First-principles data

compound; system; functional; remark; C_Q(¹¹⁵In) [MHz]
amorphous form of InGaZnO₄; "In atom (bonded to 5 O; 2.21 Å from the defect) at an O vacancy (charge +2; the missing O was bonded to 3 In; nearest metals In at 2.1 Å, In at 2.2 Å, In at 2.2 Å, Zn at 3.0 Å and In at 3.2 Å)"; LAK on r2SCAN geometries; "such values missed their lab check, which had only other elements; a learned potential made the glass"; -233